Computed values

formula & case & method & remark & harm. freq. [cm-1] \\
\hline
Q³ α-cristobalite SiO$_{2}$(101) surface (4.9 SiOH nm⁻²) & band of the O-H stretch of hydrogen-bonded OH bonded to Si (one mode per cell) at the reacting site before the step Al-O-H* + Hf(NMe2)4 → Al-O-Hf(NMe2)3* + HNMe2 (earlier: AlMe3 monomer binds at O-H and loses Me as CH4, then H2O replaces the grafted group's Me with OH, releasing CH4 (twice)), simulation cell of 1.6 nm² & rev-vdW-DF2 & such values missed their lab check in r2SCAN+rVV10 & 3080 \\